Computed values

Within optB88-vdW//rev-vdW-DF2, the reaction (CH3)2NNH2* → N(CH3)2* + NH2* on Ir(111) precovered with 9.7 F per nm² (1.03 nm² cell) (remark: the same calculation in rev-vdW-DF2 missed its lab check on clean surfaces' barriers; the barrier may be too low, as DFT didn't follow the whole path) is found to have a barrier height from the adsorbed reactant to the transition state of 0.79 eV, an ETS − E(separately adsorbed products) of 1.14 eV and a transition-state energy relative to that on the clean surface, both referenced to the gas phase of -1.45 eV.
the reaction NHNH* → NHN* + H* on Rh(111) was studied in optB88-vdW//rev-vdW-DF2 (remark: the same calculation in rev-vdW-DF2 missed its lab check), where its barrier height from the adsorbed reactant to the transition state equals 0.89 eV and its transition-state energy relative to the gas-phase reactant equals -1.05 eV.